Computed values

Compound & Symmetry & Functional & Remark & First plasmon energy E_p (best-conducting or mean polarisation) [eV] \\
\hline
Ca6Ta7N14 & P63/m & r2SCAN, for the best-conducting or the mean polarisation & above a zero of ε1 at 1.07 eV that is too damped to count & 14.75 \\
CaS3Y2 & P-3m1, #164 & r2SCAN, for the best-conducting or the mean polarisation & - & 2.56 \\
Zr3C2Cl2 & P-3m1 & r2SCAN, for the best-conducting or the mean polarisation & - & 1.92 \\
PdAlSi & F-43m & r2SCAN, for the best-conducting or the mean polarisation & above a zero of ε1 at 2.13 eV that is too damped to count & 17.10 \\
Pr2S6Sc3 & C2/m, #12 & r2SCAN, for the best-conducting or the mean polarisation & - & 2.02 \\
LiGa2 & R-3m & r2SCAN, for the best-conducting or the mean polarisation & - & 13.39 \\
SrPtSb & P-6m2 & r2SCAN, for the best-conducting or the mean polarisation & above a zero of ε1 at 0.97 eV that is too damped to count & 3.32 \\
Al3Ca2Si5 & Pm, #6 & r2SCAN, for the best-conducting or the mean polarisation & above a zero of ε1 at 1.27 eV that is too damped to count & 14.87 \\